Q: What does r2SCAN give for triclinic LiLa2YHfTiO9 (space group P-1)?
A: The volume is 12.5 Å³ per atom.

Task: estimate the r2SCAN result for Rb6Co2O7 (space group P21/c).
Answer: calculated band gap 1.50 eV

Task: estimate the r²SCAN+rVV10 result for triclinic CuCoIn2Se5 (space group P1).
Answer: density 5.83 g/cm³, energy above competing phases 57 meV/atom, cohesive energy 3.57 eV/atom and states at Fermi level 0.12 per eV per atom

Task: estimate the r2SCAN result for orthorhombic V2Cr3Si (space group Cmmm).
Answer: largest atomic moment 2.10 μB, magnetisation 0.56 T and size of the spin polarisation at Fermi level 61 %